First-principles data

* Fe4 Rh1 V1 [Cmmm]: r²SCAN (remark: metallic, and in good metals electrons carry most of the heat) bulk/shear modulus ratio 1.99, compressional wave velocity 5.91 km s⁻¹, shear wave velocity 3.24 km s⁻¹, average sound velocity 3.61 km s⁻¹, Debye temperature (Θ_D) 462 K, lower limit of lattice thermal conductivity 1.3 W m⁻¹ K⁻¹
* colquiriite-type LiCaNiF6: r2SCAN+U bulk/shear modulus ratio 2.16, compressional wave velocity 5.84 km s⁻¹, shear wave velocity 3.12 km s⁻¹, average sound velocity 3.49 km s⁻¹, Debye temperature (Θ_D) 453 K, lower limit of lattice thermal conductivity 1.3 W m⁻¹ K⁻¹
* YHf2Ni9 [R-3m]: r²SCAN (remark: metallic, and in good metals electrons carry most of the heat) bulk/shear modulus ratio 2.39, compressional wave velocity 5.29 km s⁻¹, shear wave velocity 2.74 km s⁻¹, average sound velocity 3.07 km s⁻¹, Debye temperature (Θ_D) 386 K, lower limit of lattice thermal conductivity 1.1 W m⁻¹ K⁻¹
* C2H8N4O4Se [P-1]: r2SCAN+rVV10 bulk/shear modulus ratio 2.25, compressional wave velocity 3.94 km s⁻¹, shear wave velocity 2.08 km s⁻¹, average sound velocity 2.32 km s⁻¹, Debye temperature (Θ_D) 329 K, lower limit of lattice thermal conductivity 1.0 W m⁻¹ K⁻¹
* La1 O1 Sb1 [I4/mmm]: r²SCAN (remark: metallic, and in good metals electrons carry most of the heat) bulk/shear modulus ratio 2.27, compressional wave velocity 4.44 km s⁻¹, shear wave velocity 2.34 km s⁻¹, average sound velocity 2.61 km s⁻¹, Debye temperature (Θ_D) 269 K, lower limit of lattice thermal conductivity 0.61 W m⁻¹ K⁻¹
* Ca2MgBi2 [P21/c]: r2SCAN+rVV10 bulk/shear modulus ratio 1.86, compressional wave velocity 3.30 km s⁻¹, shear wave velocity 1.84 km s⁻¹, average sound velocity 2.05 km s⁻¹, Debye temperature (Θ_D) 194 K, lower limit of lattice thermal conductivity 0.39 W m⁻¹ K⁻¹
* Ba1 Y2 Zn6 [P6/mmm]: r²SCAN (remark: metallic, and in good metals electrons carry most of the heat) bulk/shear modulus ratio 2.09, compressional wave velocity 3.88 km s⁻¹, shear wave velocity 2.10 km s⁻¹, average sound velocity 2.34 km s⁻¹, Debye temperature (Θ_D) 249 K, lower limit of lattice thermal conductivity 0.57 W m⁻¹ K⁻¹
* Au4 Bi2 Sr3 [C2/m]: r2SCAN+rVV10 (remark: metallic, and in good metals electrons carry most of the heat) bulk/shear modulus ratio 2.28, compressional wave velocity 2.94 km s⁻¹, shear wave velocity 1.55 km s⁻¹, average sound velocity 1.73 km s⁻¹, Debye temperature (Θ_D) 170 K, lower limit of lattice thermal conductivity 0.37 W m⁻¹ K⁻¹
* C1 Fe2 Sn2 Y2 [C2/m]: r²SCAN (remark: metallic, and in good metals electrons carry most of the heat) bulk/shear modulus ratio 2.05, compressional wave velocity 4.73 km s⁻¹, shear wave velocity 2.57 km s⁻¹, average sound velocity 2.87 km s⁻¹, Debye temperature (Θ_D) 319 K, lower limit of lattice thermal conductivity 0.77 W m⁻¹ K⁻¹
* Au1 Cu4 Y1 [F-43m]: r²SCAN (remark: metallic, and in good metals electrons carry most of the heat) bulk/shear modulus ratio 2.98, compressional wave velocity 4.31 km s⁻¹, shear wave velocity 2.08 km s⁻¹, average sound velocity 2.34 km s⁻¹, Debye temperature (Θ_D) 284 K, lower limit of lattice thermal conductivity 0.79 W m⁻¹ K⁻¹
* La3NiSn7 [Amm2]: r²SCAN (remark: metallic, and in good metals electrons carry most of the heat) bulk/shear modulus ratio 1.80, compressional wave velocity 3.87 km s⁻¹, shear wave velocity 2.19 km s⁻¹, average sound velocity 2.43 km s⁻¹, Debye temperature (Θ_D) 242 K, lower limit of lattice thermal conductivity 0.51 W m⁻¹ K⁻¹
* GdAl3(BO3)4 (gadolinium aluminium borate) [C2]: r²SCAN bulk/shear modulus ratio 2.23, compressional wave velocity 8.64 km s⁻¹, shear wave velocity 4.58 km s⁻¹, average sound velocity 5.12 km s⁻¹, Debye temperature (Θ_D) 731 K, lower limit of lattice thermal conductivity 2.3 W m⁻¹ K⁻¹
* Co1 Fe1 Pt1 Ta1 [Pmmm]: r²SCAN (remark: metallic, and in good metals electrons carry most of the heat) bulk/shear modulus ratio 1.83, compressional wave velocity 5.24 km s⁻¹, shear wave velocity 2.94 km s⁻¹, average sound velocity 3.27 km s⁻¹, Debye temperature (Θ_D) 410 K, lower limit of lattice thermal conductivity 1.1 W m⁻¹ K⁻¹
* B4 Ho1 Re1 [Pbam]: r²SCAN (remark: metallic, and in good metals electrons carry most of the heat) bulk/shear modulus ratio 1.18, compressional wave velocity 6.98 km s⁻¹, shear wave velocity 4.40 km s⁻¹, average sound velocity 4.84 km s⁻¹, Debye temperature (Θ_D) 664 K, lower limit of lattice thermal conductivity 1.9 W m⁻¹ K⁻¹
* Mg1 Sc2 Zr3 [Cmcm]: r²SCAN (remark: metallic, and in good metals electrons carry most of the heat) bulk/shear modulus ratio 2.06, compressional wave velocity 4.95 km s⁻¹, shear wave velocity 2.69 km s⁻¹, average sound velocity 3.00 km s⁻¹, Debye temperature (Θ_D) 312 K, lower limit of lattice thermal conductivity 0.70 W m⁻¹ K⁻¹
* Au1 Ge1 Sc1 [F-43m]: r²SCAN bulk/shear modulus ratio 2.36, compressional wave velocity 4.43 km s⁻¹, shear wave velocity 2.30 km s⁻¹, average sound velocity 2.58 km s⁻¹, Debye temperature (Θ_D) 282 K, lower limit of lattice thermal conductivity 0.68 W m⁻¹ K⁻¹